Calculated properties

a collision-limit estimate on ωB97M(2)//PBE0-D3(BJ) run on gas-phase reaction Ga(NMe2)2 → Ga(NMe2) + NMe2 (remark: not checked against measurements) finished: upper bound on log10(k∞/s⁻¹) at 200 °C = 6.9, upper bound on log10(k∞/s⁻¹) at 300 °C = 8.9, upper bound on log10(k∞/s⁻¹) at 400 °C = 10.4
r2SCAN ΔSCF on r2SCAN+rVV10 geometries run on (2×1)-reconstructed Si(100) surface with each dimer atom capped by one Cl, C atom (in C2HF3O2; bonded to 3 F and C) of reacted CF3COOH (inserted into a surface Si-Si bond), 0.85 nm⁻² coverage (remark: other products may be lower; less sure, as electrons probably drifted into a level that the hole pulls down) finished: carbon 1s ionisation energy referred to the adsorbate-free surface's vacuum level after calibration against a single measured line = 297.40 eV
LAK with a full core hole on r2SCAN geometries run on amorphous indium gallium zinc oxide with an atomic ratio of In:Ga:Zn = 1:2:1, random O atom, pristine (remark: such values missed their lab check; a learned potential made the glass) finished: O K-edge XAS leading-edge position at a cross section of 0.25 Mb, averaged across 32 absorbing sites, with 1 eV broadening and energies calibrated to the measured ZnO peak = 532.22 eV, O K-edge XAS leading-edge position at a cross section of 0.25 Mb, minimum over 32 absorbing sites, with 1 eV broadening and energies calibrated to the measured ZnO peak = 531.00 eV, highest O K-edge XAS onset energy among 32 sites (at a cross section of 0.25 Mb, broadened by 1 eV, aligned to the experimental ZnO peak) = 533.10 eV, O K-edge NEXAFS onset scatter (1σ, N = 32 sites) = 0.54 eV, ⟨E_onset⟩ of O K-edge XAS over the 3 sites bound to 2 Ga and 1 Zn (σ = 0.25 Mb, 1 eV smearing, energy scale set by the measured ZnO peak) = 532.55 eV, ⟨E_onset⟩ of O K-edge XAS over the 4 sites bound to 2 In and 1 Ga (σ = 0.25 Mb, 1 eV smearing, energy scale set by the measured ZnO peak) = 531.65 eV
transition-state theory on PBE0-D3(BJ) run on gas-phase reaction AsBr3 + H2O → AsBr2(OH) + HBr (remark: not checked against measurements; the barrier from the reactants' complex may be much higher) finished: log10(k′/s⁻¹), with k′ the pseudo-first-order rate constant at 100 Pa co-reactant and 200 °C = -3.6, log10(k′/s⁻¹), with k′ the pseudo-first-order rate constant at 100 Pa co-reactant and 300 °C = -2.5, log10(k′/s⁻¹), with k′ the pseudo-first-order rate constant at 100 Pa co-reactant and 400 °C = -1.7
RPBE//rev-vdW-DF2 run on CH3C(CH2)CH2* on Al/Ir-terminated IrAl(110) (remark: the same calculation in rev-vdW-DF2 missed its lab check) finished: ΔEf [CH4(g)/H2(g) reference] = 3.90 eV
DFT-r2SCAN run on monoclinic (P21/c) ZrO2, stress-free (remark: not checked against measurements) finished: energy relative to the polar orthorhombic Pca2_1 phase = -50.4 meV per formula unit
DFT-r2SCAN run on amorphous indium gallium zinc oxide with an atomic ratio of In:Ga:Zn = 1:3:2, O atom (bonded to 3 Ga and 1 Zn; 3.08 Å from the defect) at an O vacancy holding one H (charge +1; as H on metal; the missing O was bonded to 1 Ga and 3 Zn; nearest metals Ga at 1.7 Å, Zn at 2.1 Å, Zn at 2.1 Å, Zn at 2.3 Å and Ga at 3.0 Å) (remark: such values missed their lab check; a learned potential made the glass) finished: NQCC C_Q for ¹⁷O = -2.99 MHz, EFG tensor asymmetry = 0.46
ωB97X-D3(BJ) run on gaseous Ge(SiH3)3⁺, singlet, cation of: tris(silyl)germanium finished: net Hirshfeld charge on the Ge atom = 0.35 e, Hirshfeld charge on each silyl ligand = 0.22 e
LAK on r2SCAN geometries run on amorphous indium gallium zinc oxide with an atomic ratio of In:Ga:Zn = 2:1:1, Zn atom (bonded to 4 O; 3.94 Å from the defect) at an O vacancy holding two H (charge 0; as two H on metals; the missing O was bonded to 4 In; nearest metals In at 1.9 Å, In at 2.4 Å, In at 2.6 Å, In at 3.5 Å and In at 3.6 Å) (remark: such values missed their lab check; a learned potential made the glass; includes a lasting rearrangement of the glass) finished: ⁶⁷Zn NQCC (C_Q) = 19.6 MHz
r2SCAN+rVV10 run on substrate-free Hf0.5Zr0.5O2 film 3 cation layers thick, cut parallel to the (112) plane of the tetragonal P42/nmc crystal, hafnium and zirconium occupying alternate planes, nothing adsorbed, symmetry not allowed to lower, indexed using cell edges of 3.6, 3.6 and 5.2 Å (remark: not checked against measurements; keeps its phase only while its symmetry is held) finished: average bond length in cation layer 1 from the surface (averaged over both surfaces) = 2.051 Å, average bond length in cation layer 2 from the surface (averaged over both surfaces) = 2.041 Å
r2SCAN+rVV10 run on 4-atom Rh cluster on single-layer hexagonal BN, lowest-energy isomer identified, without surface reaction (remark: this method missed its lab check) finished: cluster binding energy per atom vs. separated adatoms on the surface (positive = bound) = 1.80 eV, E_(N−1) + E1 − EN (adsorbed clusters and isolated adatom) = 3.04 eV, formation energy per atom relative to the bulk metal = 2.98 eV, average binding energy per atom of the supported cluster, free-atom reference (positive = bound) = 2.80 eV, dissociation energy into adsorbed 2-atom and 2-atom clusters = 3.75 eV
a collision-limit estimate on ωB97M-V//PBE0-D3(BJ) with Lindemann falloff run on gas-phase reaction BH2N(C(CH3)(NCH3))(CH3) → BHN(C(CH3)(NCH3))(CH3) + H (remark: not checked against measurements) finished: log10 of the upper limit to the rate constant in s⁻¹ at 300 °C in 100 Pa of N2 = -15.8
DLPNO-CCSD(T)/CBS//B3LYP-D4 plus ωB97M-V/SMD solvation run on Si nitride Si-N scission by H3PO4 (Si(OH)3-NHSiH3 cluster, aqueous phase), 3 extra explicit H2O, [etchant] = 1 M, associative pathway (remark: this method missed its lab check) finished: Gibbs free energy of the reactant complex relative to the separated reactants at 25 °C = 33.4 kJ mol⁻¹, activation free energy from the separated reactants to the first transition state (Si–O bond formation) at 25 °C = 49.6 kJ mol⁻¹, relative Gibbs energy of the intermediate adduct (25 °C, separated reactants taken as zero) = 6.6 kJ mol⁻¹, ΔG_TS2 relative to the free reactants (Si-N breaking, T = 25 °C) = 23.9 kJ mol⁻¹, free energy of the product complex with respect to the isolated reactants at 25 °C = -29.5 kJ mol⁻¹
DD-r2SCAN + one-dimensional multiphonon theory with HSE06 coupling run on β-Ga2O3 (C2/m), vacancy of O, on the O site with 3 Ga neighbours at a mean 1.91 Å, net spin 1 μB at charge +1 and 0 μB at charge 0, in a metastable form at charge 0 (remark: one charge is never the lowest (negative U); the host also self-traps holes; from an extrapolated curve; such values missed their lab check badly, and real capture can be far faster) finished: σp(T = 300 K) for direct multiphonon capture of a hole at a defect of charge 0 = 2.6e-24 cm²
DFT-r2SCAN run on wurtzite GaN with La on 33.3% of the cation sites, (0001) film at -2% biaxial strain, one quasi-random Ga32La16N48 cell, single domain (remark: not checked against measurements) finished: piezoelectric coefficient e31 = -0.97 C m⁻², piezoelectric coefficient e15 = -0.77 C m⁻², clamped-film piezoelectric coefficient e31,f = -1.05 C m⁻²
transition-state theory on rev-vdW-DF2//r2SCAN+rVV10 run on Si(001)-(2×1) with H on the surrounding sites and one subsurface Sn atom right under the reaction site, reaction SiH2Cl2(g) → SiH2Cl* + Cl* (dissociative adsorption) at the two atoms of one dimer (bare Si and bare Si), lateral cell area of 2.36 nm² (remark: r2SCAN+rVV10 missed its lab check on barriers) finished: log k (base 10, s⁻¹) referenced to the adsorbed state, T = 800 °C = 11.3, log k (base 10, s⁻¹) referenced to the adsorbed state, T = 1000 °C = 11.4
HSE06 on r2SCAN geometries run on amorphous InGaZnO4 (cooled at 270 K/ps), O atom (bonded to 3 In and 1 Zn; 2.98 Å from the defect) at interstitial H (charge +1; as a hydroxyl; nearest metals Zn at 2.4 Å, Zn at 2.5 Å, Ga at 2.6 Å, In at 2.8 Å and Zn at 2.8 Å) (remark: such values missed their lab check; a learned potential made the glass; includes a lasting rearrangement of the glass) finished: NQCC C_Q for ¹⁷O = 3.28 MHz
rev-vdW-DF2 run on CH3CHCH2 adsorbed on Si-terminated C54-TiSi2(111) (remark: this method missed its lab check on binding energies) finished: Gibbs adsorption energy within the harmonic approximation at 200 °C and 10 Pa = 0.60 eV, Gibbs adsorption energy within the harmonic approximation at 300 °C and 10 Pa = 0.88 eV, Gibbs adsorption energy within the harmonic approximation at 400 °C and 10 Pa = 1.16 eV
rev-vdW-DF2//r2SCAN+rVV10 run on OH-terminated amorphous SiO2 (4.1 OH nm⁻²), reaction O-H* + Ru(EtCp)2 → O-Ru(EtCp)* + EtCpH (Ru(EtCp)2 = bis(ethylcyclopentadienyl)ruthenium) at a full inhibitor layer of butyltrihydroxysilane (bound by Si(nBu)(OH)3 + H* → SiC4H11O2* + H2O; 2.8 per nm²), less one molecule per cell,, slab cell with a surface area of 1.45 nm² (remark: not checked against measurements; an unconfirmed saddle; one patch of a glass that a learned potential made; the slab has a lower form) finished: transition-state energy relative to the separated reactants = 1.15 eV, activation barrier from the adsorbed state = 2.13 eV
r2SCAN+rVV10 run on bare Ru(0001), reaction [C3H7O]* + HfCl4 → Cl* + [C3H7O]HfCl3* at a full inhibitor layer of isopropanol (bound by iPrOH → C3H7O* + ½ H2; 3.8 per nm²), less one molecule per cell,, 1.57 nm² cell (remark: an unconfirmed saddle) finished: Bader charge of the reacting Ru atom at the transition state = 0.08 e, Bader charge of the reacting O atom at the transition state = -1.19 e, Bader charge of the reacting Hf atom at the transition state = 2.23 e, Bader charge of the reacting Cl atom at the transition state = -0.58 e
harmonic transition-state theory on rev-vdW-DF2 run on reaction H2O* + I* → HI* + OH* on Ru/Si-terminated CsCl-type RuSi(110) (remark: this method missed its lab check on barriers) finished: log10 of the forward reaction rate per site in s⁻¹ at unit coverages and 200 °C = 1.3, log10 of the forward reaction rate per site in s⁻¹ at unit coverages and 300 °C = 3.0, log10 of the forward reaction rate per site in s⁻¹ at unit coverages and 400 °C = 4.3, log10 of the site-normalized backward rate constant in s⁻¹ at unit coverages, 300 °C = 11.6
LDA on r2SCAN+rVV10 geometries run on unsupported (001) slab of rutile TiO2 (space group P42/mnm) containing 16 cation layers, clean surface (remark: not checked against measurements; these methods wrongly put other TiO2 phases below rutile) finished: energy relative to bulk rutile (P42/mnm) = 267.0 meV per cation
DFT-HSE06 run on Sn on In's site with added H near the interface of amorphous HfO2 on amorphous In2O3, 0.3 Å into the amorphous In2O3 from interface 1 (remark: one site in one model) finished: total spin magnetization in charge state 0 = 0.00 μB
DFT-r2SCAN run on O vacancy near the interface of monoclinic ZrO2 with its (001) face on amorphous SiO2, distance from interface 1 into m-ZrO2: 1.5 Å, site bonded to 3 zirconium atoms (remark: one site in one model; shallow levels aren't counted; includes a wider rearrangement of the stack) finished: favoured charge state with the Fermi level at the valence band edge of monoclinic ZrO2 = 2 e, lowest-formation-energy charge state for EF at the conduction band edge of m-ZrO2 = 0.00 e
PBEsol + dilute-defect thermodynamics run on CaSi (Cmcm), Ca-site vacancy (V_Ca) (remark: the same calculation in r2SCAN missed its lab check on diffusion in compounds) finished: effective formation energy at 300 °C in the stoichiometric crystal = 1.57 eV, Arrhenius formation energy at 300 °C in Ca-rich material (0.2 at.% excess Ca) = 3.15 eV, Arrhenius formation energy at 300 °C in Si-rich material (0.2 at.% excess Si) = 0.60 eV
ωB97X-D3(BJ) run on the transition state of the gas-phase ligand exchange MoF6 + SiH2Cl2 → MoClF5 + SiH2ClF, singlet path finished: bond-breaking Mo···F distance = 2.16 Å, breaking-bond Mo-F MBO = 0.36, bond-breaking Si···Cl distance = 2.36 Å, breaking-bond Si-Cl MBO = 0.57, interatomic distance R(Mo-Cl) of the incipient bond = 2.48 Å, Mayer's bond order for the nascent molybdenum-chlorine bond = 0.79
r2SCAN + T-matrix and Boltzmann transport run on InAs, Fe at the In position (Fe_In), neutral defect with 5 unpaired electrons (remark: this method missed its lab check; leaves out scattering by the defect's spin or reorientation; the host's gap nearly or wholly closes in this functional) finished: lattice thermal conductivity κL (300 K, 1e17 defects/cm³) = 24.2 W/(m K), κ_lat(300 K) at a defect concentration of 1×10¹⁸ cm⁻³ = 24.1 W/(m K), κph (T = 300 K, n_def = 1 × 10¹⁹ cm⁻³) = 23.3 W/(m K), κ_latt(300 K) at a defect concentration of 1×10²⁰ cm⁻³ = 18.8 W/(m K), lattice thermal conductivity κL (300 K, 1e21 defects/cm³) = 9.59 W/(m K)
TASK run on interstitial H near the interface of SiO2 on the polar faces of GaN, 2.4 Å into the amorphous SiO2 from interface 2, the N face, (000-1), of GaN against SiO2, bonded to 1 O at charge +1, bonded to 1 Ga at charge -1 (remark: one site in one model; its depth differs with its charge; the same calculation in HSE06 missed its lab check) finished: E(+1/-1) − EV, with EV of GaN = 2.47 eV
r2SCAN-D4//PBE0-D3(BJ) run on gas-phase reaction AlMe3(NCMe) → AlMe3 + MeCN, NCMe: acetonitrile (remark: this method missed its lab check) finished: bond-breaking enthalpy at 298 K = 75.8 kJ mol⁻¹
r2SCAN-D4/SMD//B3LYP-D4 run on silicon–fluorine bond hydrolysis in Si(OH)2F-F by liquid water, 3 additional explicit water molecules, pure water, associative mechanism (remark: this method missed its lab check) finished: Gibbs free energy of the reactant complex relative to the separated reactants at 25 °C = -0.7 kJ mol⁻¹, activation free energy from the separated reactants to the first transition state (Si–O bond formation) at 25 °C = 22.6 kJ mol⁻¹, ΔG of the first intermediate (adduct) vs. separated reactants at 25 °C = 11.0 kJ mol⁻¹, TS2 free energy referenced to the free reactants (H-transfer step, T = 25 °C) = 15.7 kJ mol⁻¹, relative free energy at 25 °C of the adduct formed as the second intermediate, with the sum of the isolated reactants set to zero = 16.8 kJ mol⁻¹, Gibbs energy ΔG at 25 °C of the third TS referenced to the separated reactants (Si–F bond rupture accompanied by 2 hydrogen transfers) = 37.1 kJ mol⁻¹
rev-vdW-DF2 run on surface step AlH(CH3)2Cl* + RuCl(CO)3* → Ru(CH3)Cl(CO)3* + AlH(CH3)Cl* on the aluminum-terminated (100) face of RuAl finished: length of the breaking Al-C bond in the transition state = 2.91 Å, forming C-Ru bond distance at the TS = 2.44 Å, imaginary frequency of the transition state (magnitude, rigid slab) = 273 1/cm, net QTAIM charge on the adsorbate in the transition state = -3.55 e, ZPE correction to the forward barrier = -0.02 eV
PBEsol (partly with r2SCAN force constants) + T-matrix and Boltzmann transport run on c-BP, Sn at the P position (Sn_P), defect charge -1, conc. 1E20 cm-3, temp. 300 K, relaxation-time approx., w/o free-carrier scattering (remark: the same calculation in r2SCAN missed its lab check on dopants that give free carriers) finished: upper cutoff frequency for 50% of the cumulative phonon thermal conductivity = 5.6 THz, phonon mean free path Λ corresponding to a normalized cumulative thermal conductivity of 50% = 110 nm